| Crystal | Space group | System | Theory | Remark | Result |
|---|---|---|---|---|---|
| SiO$_2$(101) surface (α-cristobalite) bearing 4.9 OH/nm² as single silanols | - | reaction O-Ru(EtCp)* + H2O → O-Ru(OH)* + EtCpH (co-reactant's ligand exchange; following O-H* + Ru(EtCp)(dmpd) → O-Ru(EtCp)* + Hdmpd; the grafted Ru is bonded to one O and one OH of the surface; dmpd = 2,4-dimethylpentadienyl), 1.63 nm² cell | transition-state theory on ωB97M-V//r²SCAN+rVV10 | r2SCAN+rVV10 missed its lab check on barriers; a lower path may exist; a spin crossing wasn't calculated; the products lie above the transition state | log10[k(300 °C)/s⁻¹], starting from the adsorbed state -0.1; log10[k(400 °C)/s⁻¹], starting from the adsorbed state 1.7 |
| clean W(100) surface | - | one impact of a neutral 15 eV He atom, incident along the normal, on a line that passes 0.42 Å from W at the top and 1.76 Å from W 1.5 Å below the top, slab at 0 K, at the moment of the greatest force on the projectile | PBEsol on r²SCAN geometries | not checked against measurements; one trajectory, not a mean | potential energy with respect to the substrate at rest and the projectile at infinite separation 12.77 eV |
| pair of neutral B and V atoms in vacuum | - | lowest electronic state found, spin-unrestricted | scalar-relativistic Hartree-Fock | unlike r2SCAN's | net number of unpaired electrons at 0.1 Å 0.00; net number of unpaired electrons at 0.125 Å 2; net number of unpaired electrons at 0.15 Å 2; net number of unpaired electrons at 0.2 Å 2; net number of unpaired electrons at 0.25 Å 2; net number of unpaired electrons at 0.3 Å 2 |
| loss of Cl⁺ from gas-phase ZnCl$_2$⁺ leaving neutral ZnCl | - | - | ωB97M-V//ωB97X-D3(BJ) | not checked against measurements | E$_{diss}$ at 0 K 5.66 eV |
| V_O defect in the interface region of Si$_4$O$_5$N$_2$ on Si(001) | - | 0.4 Å into the amorphous Si4O5N2 from interface 2, at a site bonded to 2 Si, Fermi level at the VBM of Si, against O2 molecules | HISS | one site in one model; not checked against measurements | formation energy (q = 0) 5.32 eV |
| one Mo atom on free-standing pristine monolayer MoS$_2$ in the 1H phase, under 2% biaxial tension | - | - | RPBE on r²SCAN+rVV10 geometries | not checked against measurements; assumes that the spin changes freely | activation energy for penetration of the sheet from its lowest-energy site 2.27 eV |
| ZnO (P63mc) with Zr on 2.08% of the Zn sites (8.8×10²⁰ cm⁻³) | - | periodic array of neutral dopants, at the undoped r2SCAN lattice, no spin-orbit coupling | HSE06 on r²SCAN geometries | not checked against measurements | electron–dopant scattering potential (rms matrix element × cell volume) for states 0.60 Å⁻¹ apart and 1.05 eV from the band edge 28 eV Å³ |
| a-InGaZnO$_4$ (6.9 OH/nm²) | - | surface O atom (bonded to H and In, and to Al of the adsorbate; 0.2 Å above the adsorbate-free surface's top heavy atom) beside intact adsorbed AlMe2Cl, coverage 0.86 per nm² | r²SCAN on r²SCAN+rVV10 geometries | one small patch, and a learned potential made the glass; the surface is metastable, as it has a lower form; a bond of the surface opens | atoms-in-molecules (AIM) charge on O in the ground state -1.44 e; net Bader charge of the core-ionized oxygen atom, core-hole charge included -1.04 e |
| H$_2$S on the pristine TiO$_2$-terminated (001) surface of tetragonal SrTiO$_3$ | - | coverage 0.83 per nm², intact | ωB97M-V//r²SCAN+rVV10 | not checked against measurements; the real surface's reconstruction is left out | electronic adsorption energy ΔE$_{ads}$, exothermic negative -0.68 eV |
| amorphous GaZnO_x (Ga/Zn = 1/1) | - | Ga atom (bonded to 4 O; 2.49 Å from the defect) at interstitial H (charge -1; as a hydroxyl; nearest metals Ga at 2.5 Å, Ga at 2.5 Å, Zn at 2.5 Å, Zn at 2.6 Å and Zn at 2.8 Å) | HSE06 on r²SCAN geometries | such values missed their lab check; a learned potential made the glass; metals trap two of the electrons, and in HSE06 such forms are almost never as stable as charge +1 | C_Q (e²qQ/h) of ⁷¹Ga 19.1 MHz |
| β-Ga2O3 | C2/m | W on Ga's site, charge +2, spin 1/2, on the Ga site with 6 O at a mean 2.00 Å, about Cs symmetry, nucleus: W with 6 O at 1.91 to 2.07 Å, part of the defect and with the most spin | r²SCAN on HSE06 geometries | - | site spin magnetisation (Voronoi-cell integration) 0.744 electrons |
| CH$_3$(ads) on TiN(100), mixed N–Ti termination | - | 1.07 nm² cell | r²SCAN+rVV10//rev-vdW-DF2 | not checked against measurements | mean adsorption energy per adsorbate at 0.9 per nm² (negative values mean binding) -1.85 eV; mean adsorption energy per adsorbate at 2.8 per nm² (negative values mean binding) -1.84 eV; mean adsorption energy per adsorbate at 5.6 per nm² (negative values mean binding) -1.79 eV; mean adsorption energy per adsorbate at 6.5 per nm² (negative values mean binding) -1.75 eV; mean adsorption energy per adsorbate at 7.5 per nm² (negative values mean binding) -1.68 eV; mean adsorption energy per adsorbate at 8.4 per nm² (negative values mean binding) -1.59 eV |
| amorphous InZnO_x (In/Zn = 1/3) | - | Zn atom (neighbours O at 1.95, 1.99, 2.03 and 2.11 Å; nearest metal Zn at 2.89 Å; 2.04 Å from the defect) at an O vacancy (charge +2; the missing O was bonded to 1 In and 4 Zn; nearest metals Zn at 2.0 Å, Zn at 2.0 Å, In at 2.3 Å, Zn at 2.8 Å and Zn at 2.9 Å) | LAK on r²SCAN geometries | such values missed their lab check; a learned potential made the glass | zinc-67 quadrupolar coupling C_Q 26.3 MHz; EFG asymmetry parameter η 0.67 |
| amorphous Ga-Zn oxide (Ga:Zn = 1:5) | - | Zn atom (bonded to 4 O at 1.95 to 2.10 Å), defect-free, quenched sample 1 | HSE06 on r²SCAN geometries | such values missed their lab check; a learned potential made the glass | zinc-67 quadrupolar coupling C_Q 18.2 MHz |
| Cl-covered Si(001)-2×1 | - | reaction SiH4(g) + Cl* → H* + SiH3Cl(g) (exchange with a surface group; the two bonds swap partners) at a surface Ge atom next to Si, 2.36 nm² cell | HSE06-D3(BJ)//r²SCAN+rVV10 | not checked against measurements | energy of adsorption before reaction, with negative values for bound states -0.18 eV |
| clean Pt(111) surface | - | HfCl4 adsorbed on a full inhibitor layer of trimethoxy(propyl)silane (bound by Si(nPr)(OMe)3 → SiC6H15O3* + ½ H2; 1.8 per nm²), less one molecule per cell,, 1.67 nm² cell | optB88-vdW//r²SCAN+rVV10 | not checked against measurements | adsorption energy of the intact molecule, negative when bound -2.26 eV |
| Ti(CH3CH(CH3)O) adsorbed on Si/Ti-terminated C54-TiSi2(131) (axes a < b < c) | - | - | rev-vdW-DF2 | - | total net Bader charge summed over the adsorbate atoms 0.52 e; adsorption-induced work function shift Δφ for a surface area of 1.11 nm² per adsorbate -0.84 eV; highest harmonic vibrational frequency of the adsorbate 3015 cm^-1 |
| amorphous InZnO_x (In/Zn = 1/1) | - | Zn atom (neighbours O at 1.97, 1.97, 2.03 and 2.09 Å; H at 1.82 Å; nearest metal In at 2.90 Å; 1.82 Å from the defect) at interstitial H (charge 0; as H on metal; nearest metals Zn at 1.8 Å, Zn at 1.8 Å, Zn at 2.9 Å, Zn at 3.1 Å and In at 3.6 Å) | HSE06 on r²SCAN geometries | a learned potential made the glass; the isotropic part lacks core polarization; this form is never the stable one in HSE06 | ⁶⁷Zn isotropic hyperfine parameter A$_{iso}$ -48.3 MHz; principal value of A(⁶⁷Zn) with the smallest magnitude -35.0 MHz; intermediate-magnitude ⁶⁷Zn A-tensor principal component -52.7 MHz; principal ⁶⁷Zn HFCC (largest in magnitude) -57.1 MHz |
| V$_6$O$_{13}$ | No. 12 | - | RPBE//rev-vdW-DF2 | open d shells are described poorly without a U; only collinear orders in a small cell were searched | total magnetic moment per formula unit 4 Bohr magnetons; maximum local magnetic moment 0.94 Bohr magnetons |
| PCH3 adsorbed on Cu(111) | - | - | RPBE//rev-vdW-DF2 | the same calculation in rev-vdW-DF2 missed its lab check | formation energy referenced to gas-phase CH$_4$, PH$_3$ and H$_2$ 0.36 eV |
| gaseous Co(iPr-dad)2 | - | 10 Pa in 100 Pa of N2, iPr-dad: 1,4-diisopropyl-1,4-diazabutadiene | unimolecular rate theory on r²SCAN-D4//PBE0-D3(BJ) | the same calculation in ωB97M-V missed its lab check on main-group rates; faster routes may be missing | common logarithm of the upper bound to the total one-step unimolecular thermal decomposition rate in s⁻¹ at 100 °C -8.2; common logarithm of the upper bound to the total one-step unimolecular thermal decomposition rate in s⁻¹ at 200 °C -2.3; common logarithm of the upper bound to the total one-step unimolecular thermal decomposition rate in s⁻¹ at 300 °C 1.6; common logarithm of the upper bound to the total one-step unimolecular thermal decomposition rate in s⁻¹ at 400 °C 4.3; temperature where the upper bound to the summed rate of one-step unimolecular decomposition pathways equals 0.01 s⁻¹ 205 °C |
| scission of SiClF$_3$* into SiClF$_2$* and F* on the (011) face of IrSi terminated by Si (axes b < a < c) | - | - | RPBE//rev-vdW-DF2 | the reactant is unbound in this method, so this means little | activation energy (E$_a$) relative to the adsorbed reactant state 1.01 eV |
| substitutional nitrogen impurity (N_O) in amorphous In-Ga-Zn-O of composition In:Ga:Zn = 5:1:6 | - | at an O site originally bonded to Zn at 2.02 Å, In at 2.14 Å, Zn at 2.24 Å, In at 2.36 Å, Fermi level at the conduction band minimum, against ½N2 and ½O2 | DD-PBE0 | a learned potential made the glass; not checked against measurements, and a related check on crystals missed; a single hole may be bound too weakly; one site in one model | defect formation energy, q = 0 4.68 eV |
| Σ9 (552)/(-1-12)[1-10] asymmetric tilt grain boundary in CsCl-type RuAl | - | - | DFT-PBEsol | not checked against measurements | W$_{sep}$ 4.05 J m⁻² |